Simulation summary

Crystal  System  Functional  Remark  Net spin moment (charge state +2) [μB]  Length of the C atom's shortest bond, to C (charge state +2) [Å]  Intrinsic atomic orbital (IAO) charge of the C atom (charge state +2) [e]
interstitial C near the interface of nitrided SiO2 on 4H-SiC(11-20)  7.3 Å into the 4H-SiC from interface 2, bonded to 1 C + 2 Si at charge +2, bonded to 1 C + 3 Si at charge -2  HSE06  one site in one model  0.00  1.257  -0.30